DFT results

crystal & case & theory & remark & mean length of the stretching bonds [Å] \\
\hline
Si(100)-(2×1):H,NH₂ (one of each per dimer, NH₂ at the same end of every dimer in a row) & band of the symmetric N-H stretch of NH2 bonded to Si (4 modes per cell) at the reacting site before the step N-H* + MoO2Cl2 → N-MoO2Cl* + HCl, 1.2 nm² cell & DFT-PBEsol & - & 1.024 \\
α-cristobalite SiO2(101) with 4.9 single silanols per nm² & band of the Si-O stretch of OH bonded to Si (mixed with the motion of the slab's own bonds; the lower in wavenumber of 2 such; one mode per cell) at the reacting site after the step O-H* + HfCl4 → O-HfCl3* + HCl, 1.6 nm² cell & rev-vdW-DF2 & the product may have lower forms & 1.647 \\